Simulation summary

We ran r2SCAN+rVV10 on the polar o-phase of Hf0.5Zr0.5O2 (Pca2₁) (clamped to the polar phase's (111) plane at +2% biaxial strain, in its own lowest orientation, one quasi-random Hf16Zr16O64 cell) (remark: not checked against measurements) and found that its shortest edge of the pseudocubic cell is 5.082 Å, its middle edge of the pseudocubic cell is 5.096 Å and its longest edge of the pseudocubic cell is 5.299 Å.